Crystal, Case, Theory, Remark, Result
bcc Mo Σ13 (431)[-111] symmetric tilt grain boundary containing Bi, one solute atom per 1.01 nm², PBEsol, only its sign in r2SCAN was checked against measurements, "solute-induced change in the work of separation per solute atom in the Rice-Wang model, solute staying where cleavage leaves it (negative = embrittling) -2.46 eV"
"Cu(V) Σ11 (113)/[1-10] symmetric tilt grain boundary, fcc Cu host with V at the boundary", one solute atom per 0.85 nm², PBEsol, only its sign in r2SCAN was checked against measurements, "solute-induced change in the work of separation per solute atom in the Rice-Wang model, solute staying where cleavage leaves it (negative = embrittling) 0.55 eV"
Zn at the coincidence-site interface formed by Cu(111) and wurtzite-type AlN(0001) with Al termination, "one solute atom per 0.72 nm², matched at 13:9 surface cells, rotated by 13.9°, AlN strained by -2.2% and -2.2%", PBEsol, "the same calculation in r2SCAN missed its lab check; an idealized interface, with no sites tried inside the AlN; the conductor would break within itself first", "Rice-Wang strengthening energy per solute atom (positive = strengthening, negative = embrittling), solute remaining on the Cu surface -0.24 eV"